First-principles data

A substitutional copper impurity at the nickel site in La2NiPtO6 in C2/m (1 in 4) was studied in r2SCAN+rVV10 (remark: not the ground state), where its total spin moment m_s of the cell equals 7 μB and its largest single-site spin moment (m_max) equals 1.614 μB.
Within MVS, a neutral vacant copper site in TiRhCuAl in F-43m (32-atom cell) is found to have a mean density of states in a window of roughly ±0.4 eV centred on E_F of 0.705 states/eV per atom.
A substitutional fluorine impurity at the oxygen site (site 2 of 4) in MgZrTa2O8 in P2 (1 in 16) was studied in PBEsol (remark: doubtful: differences from other cells or methods may come from unequal k-meshes, smearings or other settings), where its largest single-site spin moment (m_max) equals 0.213 μB.
A substitutional cadmium impurity at the zinc site (site 1 of 2) in MgZn4O5 in Immm (1 in 20) was studied in SevenNet-0 (machine-learned potential), where its ΔE_sub equals 1.1 eV.